Simulation summary

According to HISS, interstitial O near the interface of SiO₂ with the polar 4H-SiC faces, (0001) and (000-1) (0.7 Å into the amorphous SiO2 from interface 1, the Si face, (0001), of 4H-SiC against SiO2, bonded to 1 C + 1 Si at charge +2, bonded to 1 Si at charge -2) (remark: one site in one model; one charge is only metastable; the same calculation in HSE06 missed its lab check) has a position of the 0/-1 charge transition level relative to the valence-band maximum of 4H-SiC of 4.26 eV, a position of the 0/-2 charge transition level relative to the valence-band maximum of 4H-SiC of 4.04 eV and a position of the -1/-2 charge transition level relative to the valence-band maximum of 4H-SiC of 3.83 eV.